Calculated properties

Formula; Case; Functional; Remark; Length of the Ga–C bond [Å]; Closest Ga–Co contact distance to the surface [Å]; max. Ga-Co bond length (adsorbate-substrate) [Å]; Height relative to the topmost heavy atom of the surface before adsorption [Å]
bare Co(0001); "Ga atom (in C2H6Ga; bonded to 2 C, and to 3 Co of the surface) of the adsorbed product of the step GaMe3 → GaMe2* + Me*, coverage 1.19 per nm²"; r²SCAN+rVV10; the product may have lower forms; 1.98; 2.48; 2.79; 2.1